DFT results

## Ti<sub>4</sub>HfSiN<sub>2</sub> [P-6m2, hexagonal]
r2SCAN meta-GGA results
ρ: 6.551 g/cm^3
mean NN distance: 2.274 Å
lattice parameter along the a axis: 3.006 Å
c-axis length: 13.80 Å
average Hf-site bond length (12 nearest neighbors): 3.052 Å

## tin tungsten molybdenum selenide Sn<sub>2</sub>WMoSe<sub>8</sub> [P3m1, trigonal]
r2SCAN+rVV10 results
ρ: 6.877 g/cm^3
mean NN distance: 2.637 Å
lattice parameter along the a axis: 3.530 Å
c-axis length: 25.71 Å
average Se-site bond length (3 nearest neighbors): 2.637 Å